| crystal | system | method | remark | result |
|---|---|---|---|---|
| Si(111) with hydrogen termination | reaction SiHCl(g) + H* → SiH2Cl* (insertion in a surface bond) at a surface Si atom, cell area 1.15 nm² | r2SCAN+rVV10 | - | change in the slab's outward dipole per supercell on going from the initial surface to the saddle point -0.19 e Å; Hirshfeld (stockholder) charge of the reacting H atom in the transition structure -0.05 e; change in the cell's outward dipole (with the products adsorbed, from the surface before the step) -0.11 e Å |
| Ge(110) with a single hydrogen atom chemisorbed on each first-layer germanium atom | etch step (*Ge)(*GeH)2GeH + H2(g) → (*Ge)(*GeH)GeH2 + *GeH2 (H2 breaking the Ge-Ge chain bond), cell area 1.36 nm² | r2SCAN+rVV10 | - | μ$_{⊥}$(TS) − μ$_{⊥}$(initial surface) per cell, positive toward the vacuum 0.02 e Å; Δμ$_{⊥}$ per cell (initial surface → adsorbed products, outward positive) -0.02 e Å |
| OH-terminated SiO$_{2}$(101) (α-cristobalite, single silanols, 4.9 OH nm⁻²) | etch step (*O)3Si(NH2) + HF(g) + H2O(g) → (*O)3SiF + H2O(g) + NH3(g) (HF replacing NH2, with H2O as the proton's relay), cell area 1.63 nm² | r2SCAN+rVV10 | - | shift in the out-of-plane dipole per cell relative to the pre-step surface (positive toward vacuum, after reaction and loss of any volatile product) -0.16 e Å |
| Si0.5Ge0.5(100)-(2×1), with one F on each dimer atom | etch step (*Ge)(*GeF)(*Si)SiF + F2(g) → (*Ge)(*GeF)SiF2 + *SiF (F2 breaking the Si-Si back bond), at the Si that starts bonded to F at 1.59, Si at 2.35, Ge at 2.39 and Ge at 2.47 Å, whose 2.35 Å bond breaks, 1.22 nm² cell | r2SCAN+rVV10 | one random arrangement of the alloy | shift in the out-of-plane dipole per cell relative to the pre-step surface (positive toward vacuum, after reaction and loss of any volatile product) -0.02 e Å |
| (0001) surface of β-Si$_{3}$N$_{4}$ terminated by NH$_{2}$ (6.0 nm⁻²) and NH (6.0 nm⁻²) | etch step (*N)SnF3 + HF(g) → *NH + SnF4(g) (HF breaking the last Sn-N back bond; once the site has reacted with 2 HF; Sn in place of the reacting Si atom; the site also has a dative bond to *NH; the site also has a dative bond to *NH2), cell area 1.50 nm² | r2SCAN+rVV10 | - | shift in the out-of-plane dipole per cell relative to the pre-step surface (positive toward vacuum, after reaction and loss of any volatile product) 0.67 e Å |